Calculated properties

amorphous InGaZnO4 of low density (5.53 g/cm³), O atom (bonded to 2 In and 1 Zn; to 3 In and 1 Zn without the defect; 2.66 Å from the defect) at an O vacancy holding one H (charge +1; as H on metal; the missing O was bonded to 4 In; nearest metals In at 2.2 Å, In at 2.3 Å, In at 2.5 Å, In at 2.5 Å and Ga at 3.5 Å) | DFT-r2SCAN (remark: not checked against measurements; a learned potential made the glass; without the cell's charged background, about 0.2 eV higher per unit of positive charge; with the core hole its sign may differ) | initial-state oxygen 1s core-electron binding energy minus its mean value in the film without defects: -0.01 eV | initial-state contribution to the O 1s binding energy shift, referenced to the same atom with no defect present: 0.35 eV
methyl-terminated amorphous SiO$_{2}$ with residual OH (2.8 Si-CH$_{3}$ and 1.4 OH per nm²), a model of SiOCH, H2 adsorbed on a full inhibitor layer of methanesulfonic acid (bound by MeSO3H + OH* → CH3SO3* + H2O; 0.7 per nm²), slab cell with a surface area of 1.45 nm² | transition-state theory on optB88-vdW//r²SCAN+rVV10 (remark: r2SCAN+rVV10 missed its lab check on layers' densities and losses; one patch of a glass that a learned potential made; the slab may have a lower form) | Arrhenius E$_{a}$ for molecular desorption at 250 °C: 0.05 eV | log10 of the rate coefficient for molecular desorption in s⁻¹ at 150 °C: 11.4 | log10 of the rate coefficient for molecular desorption in s⁻¹ at 250 °C: 11.5 | log10 of the rate coefficient for molecular desorption in s⁻¹ at 350 °C: 11.6 | log10 of the rate coefficient for molecular desorption in s⁻¹ at 450 °C: 11.6